| compound | space group | case | method | remark | result |
|---|---|---|---|---|---|
| Rb2TeO2F4 | I4/m | - | DFT (PBEsol) | - | formation energy -2.09 eV per atom |
| RbHgBiBr3Cl3 | P1 | - | MS-PBEl | - | volume 43.5 Å³ per atom |
| Mg3CuAg2 | P4/mmm | - | hybrid DFT (HSE06) | - | formation energy -0.18 eV per atom |
| SrBaO4 | C2/m | - | r2SCAN+D3(BJ)-ATM | - | formation energy -2.13 eV per atom |
| CsAlSe2 | C2/c | - | DFT (r2SCAN) | without LO-TO splitting | highest zone-center phonon 441 cm⁻¹ |
| PdCuAl2 | P4/mmm | - | PET-OMAD-S (machine-learned potential) | - | bulk modulus 136 GPa |
| Cs3NaS | Pm-3m | - | B3PW91 | - | calculated smallest direct gap 1.440 eV |
| Na2PtSe2 | Cmc21 | +1.2% uniaxial strain along [010] | PET-MAD-S 1.6 (machine-learned potential) | - | volume 22.7 Å³ per atom |
| ordered In0.5Al0.25Ga0.25Se | I-42m | - | HISS | - | density of states within about 0.2 eV of the Fermi level 0.040 states/eV per atom |
| ordered K0.5Li0.5CuBr2 | I222 | - | DFT (PBEsol) | - | volume 26.8 Å³ per atom |
| L21 Fe2MnGa | - | - | DFT (PBEsol) | not the ground state | density of states within about 0.2 eV of the Fermi level 0.420 states/eV per atom; mean Fermi velocity 1.684 10⁵ m/s; spin polarisation near the Fermi level 75.41 %; largest spin moment on one atom 2.320 μB |
| Ba4MgSe5 | R-3m | - | DFT (LDA) | - | formation energy -2.00 eV per atom |